{"compound": "amorphous gallium-zinc oxide (2:1 Ga:Zn)", "system": "Ga atom (bonded to 4 O; 3.82 Å from the defect) at interstitial H (charge -1; as a hydroxyl; nearest metals Ga at 2.5 Å, Ga at 2.5 Å, Ga at 2.6 Å, Ga at 3.0 Å and Ga at 3.1 Å)", "method": "r2SCAN meta-GGA", "remark": "such values missed their lab check; a learned potential made the glass; metals trap two of the electrons; includes a lasting rearrangement of the glass", "nuclear quadrupole coupling constant C_Q of ⁷¹Ga [MHz]": 19.6, "asymmetry ηQ of the quadrupole coupling tensor": 0.66}
{"compound": "amorphous mixed oxide of indium, gallium and zinc in the atomic proportions 1:1:2", "system": "Ga atom (bonded to 4 O at 1.80 to 1.89 Å) (the 2nd highest in coupling of 3 such), sample 8, generated by quenching, no defect introduced", "method": "HSE06 on r²SCAN geometries", "remark": "such values missed their lab check; a learned potential made the glass", "nuclear quadrupole coupling constant C_Q of ⁷¹Ga [MHz]": -9.4}
{"compound": "non-crystalline Ga2O3", "system": "Ga atom (bonded to 4 O; 3.02 Å from the defect) at an O vacancy (charge +2; the missing O was bonded to 3 Ga; nearest metals Ga at 2.2 Å, Ga at 2.5 Å, Ga at 2.5 Å, Ga at 3.0 Å and Ga at 3.6 Å)", "method": "HSE06 on r²SCAN geometries", "remark": "such values missed their lab check; a learned potential made the glass", "nuclear quadrupole coupling constant C_Q of ⁷¹Ga [MHz]": -15.0}
{"compound": "amorphous mixed oxide of indium, gallium and zinc in the atomic proportions 1:4:1", "system": "Ga atom (bonded to 5 O; 3.32 Å from the defect) at an O vacancy holding one H (charge -1; as H on metal; the missing O was bonded to 1 In and 2 Ga; nearest metals In at 1.7 Å, Ga at 1.9 Å, Ga at 1.9 Å, Ga at 3.2 Å and Ga at 3.6 Å)", "method": "HSE06 on r²SCAN geometries", "remark": "such values missed their lab check; a learned potential made the glass; metals trap two of the electrons, and in HSE06 such forms are almost never as stable as charge +1; the sign means little, as η is near 1", "nuclear quadrupole coupling constant C_Q of ⁷¹Ga [MHz]": -14.8}
{"compound": "amorphous gallium-zinc oxide (5:1 Ga:Zn)", "system": "Ga atom (bonded to 4 O; 3.25 Å from the defect) at an O vacancy holding one H (charge -1; as H on metal; the missing O was bonded to 3 Ga; nearest metals Ga at 1.6 Å, Ga at 1.7 Å, Ga at 2.2 Å, Ga at 3.2 Å and Ga at 3.3 Å)", "method": "LAK on r²SCAN geometries", "remark": "such values missed their lab check; a learned potential made the glass; metals trap two of the electrons; the sign means little, as η is near 1", "nuclear quadrupole coupling constant C_Q of ⁷¹Ga [MHz]": -18.9}
{"compound": "amorphous In-Ga-Zn oxide (In:Ga:Zn = 2:3:1)", "system": "Ga atom (bonded to 4 O; 2.51 Å from the defect) at interstitial H (charge -1; as H on metal; nearest metals Ga at 1.7 Å, Zn at 1.7 Å, Ga at 2.5 Å, In at 3.5 Å and In at 3.6 Å)", "method": "HSE06 on r²SCAN geometries", "remark": "such values missed their lab check; a learned potential made the glass; usually not the lowest form at this charge; includes a lasting rearrangement of the glass", "nuclear quadrupole coupling constant C_Q of ⁷¹Ga [MHz]": -23.6}
{"compound": "amorphous gallium-zinc oxide (1:1 Ga:Zn)", "system": "Ga atom (bonded to 4 O; 2.46 Å from the defect) at interstitial H (charge -1; as a hydroxyl; nearest metals Zn at 2.2 Å, Ga at 2.5 Å, Zn at 2.5 Å, Zn at 2.7 Å and Ga at 3.0 Å)", "method": "LAK on r²SCAN geometries", "remark": "such values missed their lab check; a learned potential made the glass; metals trap two of the electrons", "nuclear quadrupole coupling constant C_Q of ⁷¹Ga [MHz]": 14.7}
{"compound": "amorphous In-Ga-Zn oxide (In:Ga:Zn = 1:3:2)", "system": "Ga atom (bonded to 5 O; 3.26 Å from the defect) at interstitial H (charge -1; as H on metal; nearest metals Ga at 1.6 Å, Zn at 1.8 Å, Ga at 3.1 Å, In at 3.2 Å and Ga at 3.3 Å)", "method": "LAK on r²SCAN geometries", "remark": "such values missed their lab check; a learned potential made the glass; usually not the lowest form at this charge; the sign means little, as η is near 1", "nuclear quadrupole coupling constant C_Q of ⁷¹Ga [MHz]": -19.1}